When a (111)-oriented surface of BiCa<sub>2</sub>O<sub>6</sub>Sc (space group No. 14) is calculated with r2SCAN, the surface formation energy is 1.29 J m-2.

We ran r2SCAN on YPtSn (space group Pnma) and found that its shear modulus is 47 GPa and its modulus of elasticity is 124 GPa.

We ran r²SCAN+U on FLi<sub>2</sub>NiO<sub>2</sub> (space group No. 12) and found that its heat of formation is -2.06 eV per atom.

We ran r2SCAN on ordoñezite (zinc antimonate) and found that its heat of formation is -1.59 eV per atom.

We ran r2SCAN on FeGeTa (space group No. 62) and found that its heat of formation is -0.28 eV per atom.

When AgAlCdTe<sub>3</sub> (space group No. 21) is calculated with at 0 K, r²SCAN, the largest clamped electro-optic coefficient is 4.96 pm/V, the maximum clamped electro-optic figure of merit n³r is 103.6 pm/V and the best-direction ratio of clamped n³r to the dielectric constant along the field is 10.29 pm/V.

We ran r2SCAN on SrPd5 (space group P6/mmm) and found that its shear modulus is 50 GPa and its modulus of elasticity is 131 GPa.

We ran r²SCAN+U on BaMo<sub>2</sub>O<sub>12</sub>P<sub>3</sub> (space group No. 167) and found that its heat of formation is -2.55 eV per atom.